DFT results

formula & system & theory & remark & result \\
\hline
Ti(NMe2)4 adsorbed on GaN(0001), with NH2 on three in four of the top Ga atoms and NH3 on the rest & molecularly adsorbed at 0.95 per nm² & r2SCAN+rVV10 & the slab has an unscreened polarization field & shortest intermolecular-type (nonbonded) H···H distance, adsorbed species to surface 2.17 angstrom; largest change in d(Ti–N) from the free to the adsorbed molecule 0.025 angstrom \\
RuCp2 adsorbed on diamond(111), with one H on each top C atom & molecularly adsorbed at 1.14 per nm² & r2SCAN+rVV10 & - & shortest intermolecular-type (nonbonded) H···H distance, adsorbed species to surface 2.25 angstrom \\